Computed values

With transition-state theory on r2SCAN+rVV10, we obtain for HfCl4 adsorbed on a full inhibitor layer of methanesulfonic acid (bound by MeSO3H → CH3SO3* + ½ H2; 5.7 per nm²) on clean Ru(0001) (lateral cell area: 1.57 nm²) (remark: not checked against measurements; with estimated vibrations) a log10 of the prefactor of molecular desorption in s⁻¹ (250 °C) of 17.6.
Calculations on the reaction O-[C3H9Si]* + SiH(NMe2)3 → O-SiH(NMe2)2* + [C3H9Si]NMe2 (SiH(NMe2)3 = tris(dimethylamino)silane) at a full inhibitor layer of (dimethylamino)trimethylsilane (bound by SiMe3(NMe2) + H* → SiC3H9* + C2H7N; 0.7 per nm²) on methyl-functionalized amorphous SiO2 (model of SiOCH) with 2.8 Si-CH3/nm² and 1.4 OH/nm² (10 Pa gas pressure, 1.45 nm² cell) with transition-state theory on rev-vdW-DF2//r2SCAN+rVV10 (remark: not checked against measurements; from a constrained structure, not a true saddle; one patch of a glass that a learned potential made; the slab may have a lower form; with estimated vibrations) yield a log10 of the net rate per site in s⁻¹, ignoring competing reactions (150 °C) of -19.4, a log10 of the net rate per site in s⁻¹, ignoring competing reactions (250 °C) of -16.3 and a log10 of the net rate per site in s⁻¹, ignoring competing reactions (350 °C) of -14.2.
With HSE06-D3(BJ)//r2SCAN+rVV10, we obtain for the reaction [C6H6N]* + ZnEt2 → Et* + [C6H6N]ZnEt (ZnEt2 = diethylzinc) at a full inhibitor layer of aniline (bound by aniline + OH* → C6H6N* + H2O; 4.2 per nm²), less one molecule per cell, on amorphous HfO2 with 6.7×10¹⁴ OH/cm² (lateral cell area: 1.19 nm²) (remark: not checked against measurements; one patch of a glass that a learned potential made) a reaction energy (from the separated reactants to the adsorbed products) of 0.34 eV and a reaction energy (from the separated reactants to the separated products) of 1.28 eV.
Calculations on MoF6 adsorbed on a full inhibitor layer of butanal (bound by butanal → C4H7O* + ½ H2; 4.0 per nm²), less one molecule per cell, on clean W(110) (10 Pa gas pressure, 1.48 nm² cell) with transition-state theory on rev-vdW-DF2//r2SCAN+rVV10 (remark: not checked against measurements; with estimated vibrations) yield a log10 of the equilibrium fractional coverage by the intact molecule, ignoring reactions (400 °C) of 0.0.
Calculations on the reaction [C2H5O]* + Ru(chd)(CO)3 → [C2H5O]Ru(chd)(CO)2* + CO (Ru(chd)(CO)3 = tricarbonyl(1,3-cyclohexadiene)ruthenium) at a full inhibitor layer of ethanol (bound by EtOH → C2H5O* + ½ H2; 6.7 per nm²), less one molecule per cell, on bare TiN(100) (1.78 nm² cell, gas at 10 Pa) with transition-state theory on optB88-vdW//r2SCAN+rVV10 (remark: not checked against measurements; from a constrained structure, not a true saddle; with estimated vibrations) yield a log10 of the rate constant of the reaction from the adsorbed state in s⁻¹ (250 °C) of -24.6.
Calculations on the reaction Ru(tmm)(CO)3 → Ru(tmm)(CO)2* + CO* (Ru(tmm)(CO)3 = tricarbonyl(trimethylenemethane)ruthenium) at a full inhibitor layer of imidazole (bound by imidazole → C3H3N2* + ½ H2; 6.1 per nm²), less one molecule per cell, on bare Cu(111) (1.48 nm² cell) with optB88-vdW//r2SCAN+rVV10 (remark: not checked against measurements; an unconfirmed saddle) yield a transition-state energy (relative to the separated reactants) of 1.21 eV, an activation barrier (from the adsorbed state) of 1.93 eV and a shift of the transition-state energy by the inhibitor (inhibited less uninhibited surface, each at its best site) of 1.25 eV.